Simulation summary

r2SCAN meta-GGA predicts that Mg3Zn5S8 (P3m1, No. 156) has a unit-cell edge length a of 3.878 Å and a cell parameter along the c axis of 25.42 Å. TASK gives a neutral Cs-on-Sr antisite in Cs2Sr2AsSb (P4mm) (24-atom cell) a total spin moment ms of the cell of 0.991 μB and a maximum spin magnetic moment on a single atom of 0.144 μB. DFT (PBEsol) gives substitutional rhenium on the germanium site (Re_{Ge}) (site 2 of 2) in B35 iron monogermanide (substitution level 1/18) a substitutional energy of 2.1 eV. PET-OMAD-S (machine-learned potential) gives Y3PBi2 (P-3m1, No. 164) a volume per atom of 27 Å³ per atom. PET-OMat-S (machine-learned potential) predicts that the (100) AlB2N2P surface (I-4m2, No. 119) (4.5-Å-thick slab) has a γ_surf of 1.6 J m-2. r2SCAN meta-GGA predicts that bismuth trisulfide (Bi2S3) (P31c, No. 159) (remark: doubtful: it includes the strain energy of another functional's geometry) has a heat of formation of -0.3 eV atom⁻¹. Experiment gives Bi2S3 (bismuthinite, Pnma) a formation enthalpy of -34.2 kcal/mol, or -0.297 eV/atom. DFT (PBEsol) gives the (010) BaCaO2 surface (Pnma, No. 62) (7.3-Å-thick slab) an electron affinity (EA) of 1.2 eV. DFT (PBEsol) predicts that neutral antisite zirconium on the titanium sublattice (Zr_{Ti}) (site 1 of 3) in ZrTi3NbN5 (R3m, No. 160) (40-atom host supercell) has a density of states within about 0.4 eV of the Fermi energy of 0.383 states/eV per atom. DFT (PBEsol) gives the (100) surface of FrK2CrO4 (I-42m) (6.4 Å film) a magnetic moment per atom of 0.1 μ_B/atom. MS1 gives the (100) Sc3Pd2 surface (P4/mbm, No. 127) (7.3-Å-thick slab) (remark: doubtful: it includes the strain energy of another functional's geometry) a γ_surf of 1.5 J m-2. rVV10 predicts that GaPSe4 (P-1) has a unit-cell edge length a of 6.170 Å, a b of 6.334 Å and a cell parameter along the c axis of 10.36 Å. vdW-DF-cx gives Mg4Cd5HgTe10 (C222, No. 21) (remark: doubtful: it includes the strain energy of another functional's geometry) a heat of formation of -0.5 eV atom⁻¹.